## melt-quenched amorphous InGaZnO4 (quench rate 270 K/ps), O atom (bonded to 2 In and 2 Zn; 3.63 Å from the defect) at an O vacancy (charge 0; the missing O was bonded to 2 In, 1 Ga and 1 Zn; nearest metals Ga at 1.5 Å, Zn at 2.2 Å, In at 2.3 Å, In at 2.8 Å and Ga at 3.3 Å)
DFT-r2SCAN results
remark: not checked against measurements; a learned potential made the glass; with the core hole its sign may differ
initial-state O 1s binding energy relative to the average for oxygen in the defect-free film: 0.09 eV
initial-state oxygen 1s core-electron binding energy minus that of the same atom without the defect: -0.04 eV

## amorphous multicomponent oxide with In, Ga and Zn cations in a mole ratio of 2:2:1, O atom (bonded to 2 In and 1 Ga; 2.80 Å from the defect) at interstitial H (charge -1; as H on metal; nearest metals In at 1.8 Å, Ga at 2.7 Å, In at 2.9 Å, Ga at 3.3 Å and Ga at 3.7 Å)
DFT-r2SCAN results
remark: not checked against measurements; a learned potential made the glass; usually not the lowest form at this charge; includes a lasting rearrangement of the glass; without the cell's charged background, about 0.2 eV higher per unit of positive charge; with the core hole its sign may differ
initial-state O 1s binding energy relative to the average for oxygen in the defect-free film: -0.42 eV
initial-state oxygen 1s core-electron binding energy minus that of the same atom without the defect: -0.14 eV

## amorphous multicomponent oxide with In, Ga and Zn cations in a mole ratio of 1:4:1, O atom (bonded to 2 Ga and 1 Zn; 3.84 Å from the defect) at interstitial H (charge +1; as a hydroxyl; nearest metals Ga at 2.5 Å, Zn at 2.5 Å, In at 3.0 Å, Ga at 3.4 Å and In at 3.4 Å)
DFT-r2SCAN results
remark: not checked against measurements; a learned potential made the glass; without the cell's charged background, about 0.2 eV higher per unit of positive charge; with the core hole its sign may differ
initial-state O 1s binding energy relative to the average for oxygen in the defect-free film: 0.01 eV
initial-state oxygen 1s core-electron binding energy minus that of the same atom without the defect: -0.01 eV

## amorphous In-Ga-Zn oxide (In:Ga:Zn = 3:1:2), O atom (bonded to 1 In, 1 Ga and 1 Zn; 3.29 Å from the defect) at an O vacancy (charge 0; the missing O was bonded to 3 In; nearest metals In at 1.3 Å, In at 1.9 Å, In at 2.6 Å, In at 3.6 Å and Zn at 3.8 Å)
DFT-r2SCAN results
remark: not checked against measurements; a learned potential made the glass; with the core hole its sign may differ
initial-state O 1s binding energy relative to the average for oxygen in the defect-free film: -0.31 eV
initial-state oxygen 1s core-electron binding energy minus that of the same atom without the defect: 0.03 eV

## amorphous multicomponent oxide with In, Ga and Zn cations in a mole ratio of 4:1:1, O atom (bonded to 2 In and 1 Ga; 2.40 Å from the defect) at an O vacancy holding two H (charge +2; as one H on metal and a hydroxyl; the missing O was bonded to 2 In, 1 Ga and 1 Zn; nearest metals In at 1.6 Å, Ga at 2.4 Å, In at 2.5 Å, Zn at 2.8 Å and In at 3.7 Å)
DFT-r2SCAN results
remark: not checked against measurements; a learned potential made the glass; without the cell's charged background, about 0.2 eV higher per unit of positive charge; with the core hole its sign may differ
initial-state O 1s binding energy relative to the average for oxygen in the defect-free film: 0.38 eV
initial-state oxygen 1s core-electron binding energy minus that of the same atom without the defect: 0.31 eV

## non-crystalline Ga-Zn oxide of metal composition Ga:Zn = 1:1, O atom (bonded to 2 Ga and 2 Zn; 2.92 Å from the defect) at an O vacancy holding one H (charge +1; as H on metal; the missing O was bonded to 1 Ga and 3 Zn; nearest metals Zn at 1.7 Å, Zn at 1.8 Å, Zn at 2.6 Å, Ga at 3.2 Å and Ga at 3.2 Å)
DFT-r2SCAN results
remark: not checked against measurements; a learned potential made the glass; includes a lasting rearrangement of the glass; without the cell's charged background, about 0.2 eV higher per unit of positive charge; with the core hole its sign may differ
initial-state O 1s binding energy relative to the average for oxygen in the defect-free film: 0.73 eV
initial-state oxygen 1s core-electron binding energy minus that of the same atom without the defect: 0.58 eV

## amorphous multicomponent oxide with In, Ga and Zn cations in a mole ratio of 1:2:1, O atom (bonded to 2 In and 2 Zn; 3.28 Å from the defect) at an O vacancy holding one H (charge +1; as H on metal; the missing O was bonded to 1 In, 2 Ga and 1 Zn; nearest metals Zn at 1.9 Å, In at 2.0 Å, Ga at 2.4 Å, Ga at 2.9 Å and Ga at 3.2 Å)
DFT-r2SCAN results
remark: not checked against measurements; a learned potential made the glass; includes a lasting rearrangement of the glass; without the cell's charged background, about 0.2 eV higher per unit of positive charge; with the core hole its sign may differ
initial-state O 1s binding energy relative to the average for oxygen in the defect-free film: -0.12 eV
initial-state oxygen 1s core-electron binding energy minus that of the same atom without the defect: -0.15 eV

## amorphous multicomponent oxide with In, Ga and Zn cations in a mole ratio of 1:3:2, O atom (bonded to 2 Ga and 1 Zn; 2.71 Å from the defect) at an O vacancy holding two H (charge 0; as two H on metals; the missing O was bonded to 1 Ga and 3 Zn; nearest metals Ga at 1.8 Å, Zn at 2.0 Å, Zn at 2.2 Å, Zn at 2.2 Å and Ga at 3.0 Å)
DFT-r2SCAN results
remark: not checked against measurements; a learned potential made the glass; with the core hole its sign may differ
initial-state O 1s binding energy relative to the average for oxygen in the defect-free film: 0.38 eV
initial-state oxygen 1s core-electron binding energy minus that of the same atom without the defect: 0.29 eV